First-principles data

r2SCAN predicts that Y2Mo2O7 pyrochlore has a transport spin polarization for the optimal current direction of 0.0 %, a maximum altermagnetic splitting ΔE_max of 0.00 eV, an average altermagnetic spin splitting of 0.000 eV and an energy of the lowest non-altermagnetic order relative to the lowest altermagnetic order of -144.9 meV per magnetic atom.